DFT results

MgGa3 (space group Pm-3m) by PBEsol -> average volume per atom 18 Å³/atom
AgAs₂CaCo (space group I4̄m2), biaxially strained by -1.5% in the (001) plane by PBE -> average volume per atom 19 Å³/atom
NiPS₃ (space group C2/m) by PBE+D3(BJ) -> average volume per atom 18 Å³/atom
ReSiTi (space group P6̄2m) by optB88-vdW -> average volume per atom 15 Å³/atom
AlGaN₃Y (space group I4mm) by SevenNet-0+D3(BJ) (machine-learned potential) -> average volume per atom 11 Å³/atom
Sc2PCl3 (space group P4/mmm) by PBEsol -> average volume per atom 22 Å³/atom
HfSiC2 (space group R3m) by BLYP -> average volume per atom 14 Å³/atom
AgCo₃Nb₂ (space group R3̄m), uniaxially strained by -1.5% along [11̄00] by PBE -> average volume per atom 14 Å³/atom
Ag₂Al₃Co (space group P3m1), AFM, alternating (101̄0) planes by PBEsol -> average volume per atom 15 Å³/atom
MgO₄Zn₃ (space group Cm), biaxially strained by -4.5% in the (100) plane by PET-OMAD-S (machine-learned potential) -> average volume per atom 11 Å³/atom
CsLuO₈S₂ (space group C2/m) by PBE -> average volume per atom 19 Å³/atom
β-Ge₃N₄, P63 starting geometry by SevenNet-l3i5+D3(BJ) (machine-learned potential) -> average volume per atom 12 Å³/atom